## Ge dangling bond back-bonded to three Ge atoms near the GeO2/Ge(001) interface, 0.9 Å into the Ge from interface 1, total charge 0, reaction: among the atoms of Ge• + NH3, a step that breaks Ge-Ge and N-H and forms Ge-H and Ge-N
HISS results
remark: one path at one site in one model; an end point may not be fully relaxed; may include a change elsewhere in the stack; not checked against measurements
formation energy of the initial state from the neutral dangling bond and gas-phase NH3: -0.22 eV

## silicon dangling bond backed by one germanium, one oxygen and one silicon atom near the interface of HfO2/SiO2 on Si0.5Ge0.5(001) strained to the silicon lattice, 0.7 Å into the Si0.5Ge0.5 from interface 1, the upper (001) face of Si0.5Ge0.5 against SiO2, total charge 0, reaction: Si• + NH3 → Si-NH2 + H
HSE06 results
remark: one path at one site in one model; the molecule starts bonded to another atom; the released atom ends up bonded, not free; not checked against measurements
formation energy of the initial state from the neutral dangling bond and gas-phase NH3: -1.70 eV